We ran transition-state theory on r2SCAN+rVV10 on dicarbonyl(methylcyclopentadienyl)(nitrosyl)molybdenum adsorbed on a full inhibitor layer of bis(dimethylamino)dimethylsilane (bound by SiMe2(NMe2)2 + H* → SiC4H12N* + C2H7N; 2.1 per nm²), less one molecule per cell, on amorphous SiO2 with 4.1 OH per nm² (1.45 nm² cell) (remark: not checked against measurements; one patch of a glass that a learned potential made; the reference layer relaxed to a lower form; the slab has a lower form; with estimated vibrations) and found that its activation energy for molecular desorption from the Arrhenius equation at 250 °C is 0.66 eV, its log10 of the pre-exponential factor for molecular desorption in s⁻¹ at 250 °C is 17.9, its decadic logarithm of the molecular desorption rate constant in s⁻¹ at 150 °C is 10.0, its decadic logarithm of the molecular desorption rate constant in s⁻¹ at 250 °C is 11.5 and its decadic logarithm of the molecular desorption rate constant in s⁻¹ at 350 °C is 12.5.
When hydridodimethylaluminium adsorbed on a full inhibitor layer of butanethiol (bound by BuSH → C4H9S* + ½ H2; 5.6 per nm²), less one molecule per cell, on pristine (100) surface of TiN (1.78 nm² cell) is calculated with transition-state theory on r2SCAN+rVV10 (remark: not checked against measurements; the reference layer relaxed to a lower form; with estimated vibrations), the activation energy for molecular desorption from the Arrhenius equation at 250 °C is 1.18 eV, the log10 of the pre-exponential factor for molecular desorption in s⁻¹ at 250 °C is 19.9, the decadic logarithm of the molecular desorption rate constant in s⁻¹ at 150 °C is 5.8, the decadic logarithm of the molecular desorption rate constant in s⁻¹ at 250 °C is 8.5 and the decadic logarithm of the molecular desorption rate constant in s⁻¹ at 350 °C is 10.3.
When tetrakis(dimethylamido)hafnium adsorbed on a full inhibitor layer of benzotriazole (bound by benzotriazole + OH* → C6H4N3* + H2O; 4.2 per nm²), less one molecule per cell, on a-HfO2 with an OH site density of 6.7 sites/nm² (1.19 nm² cell) is calculated with transition-state theory on ωB97M-V//r2SCAN+rVV10 (remark: not checked against measurements; one patch of a glass that a learned potential made; with estimated vibrations), the activation energy for molecular desorption from the Arrhenius equation at 250 °C is 0.79 eV, the decadic logarithm of the molecular desorption rate constant in s⁻¹ at 150 °C is 9.6, the decadic logarithm of the molecular desorption rate constant in s⁻¹ at 250 °C is 11.5 and the decadic logarithm of the molecular desorption rate constant in s⁻¹ at 350 °C is 12.7.
When bis(ethylcyclopentadienyl)ruthenium adsorbed on a full inhibitor layer of aniline (bound by aniline → C6H6N* + ½ H2; 3.3 per nm²) on clean Ru(10-10) surface (0.92 nm² cell) is calculated with transition-state theory on r2SCAN+rVV10 (remark: not checked against measurements; crowded by its periodic images; r2SCAN+rVV10's magnetism here may be an artefact; with estimated vibrations), the activation energy for molecular desorption from the Arrhenius equation at 250 °C is 0.93 eV, the log10 of the pre-exponential factor for molecular desorption in s⁻¹ at 250 °C is 18.2, the decadic logarithm of the molecular desorption rate constant in s⁻¹ at 150 °C is 7.1, the decadic logarithm of the molecular desorption rate constant in s⁻¹ at 250 °C is 9.3 and the decadic logarithm of the molecular desorption rate constant in s⁻¹ at 350 °C is 10.7.